First-principles data

Crystal, Symmetry, Case, Method, Result
NaSeO₄, P1̄, -, r2SCAN, E_f -1.0 eV atom⁻¹
InSc₃O, Pm3̄m, -, OFR2, electronic DOS in a window of about ±0.2 eV centered on the Fermi energy 0.659 states/eV per atom
InB₂, P6/mmm, -, r2SCAN, volume 12 Å³ per atom
UNi5, F-43m, +1.5% biaxial strain in the (111) plane, PET-OMat-S (machine-learned potential), strain energy 5.861 meV/atom; ⟨σ_∥⟩ (tension positive) 4.701 GPa